Compound & Symmetry & Case & Functional & Remark & IP [eV] \\
\hline
Li2NiO2(0001) slab & P-3m1 & 4.9 Å thin film & LDA+U+SOC & - & 3.60 \\
ZrSeTe & P63mc & sheet, 2 layers & r²SCAN+D3(BJ) & - & 5.01 \\
CaAgAsO4 & I-4 & (100) surface, 11.1 Å film & HSE06 & - & 6.85 \\
U3O8 & Cmmm & (100) surface, 3.5 Å film & r2SCAN & doubtful: the cell isn't fully relaxed & 5.09 \\
TiVO4(001) slab & C2/m & 18.5 Å thin film & HSE06 & - & 7.52 \\
tysonite-type bismuth(III) fluoride(0001) slab & - & 10.7 Å thin film & HSE06 & - & 9.19 \\
Cd2ZnSe3(11-20) slab & P3m1 & 10.5 Å thin film & PBEsol & - & 5.67 \\
BaSrCdPBi(010) slab & Cmc21 & 17.0 Å thin film & HSE06 & - & 2.37 \\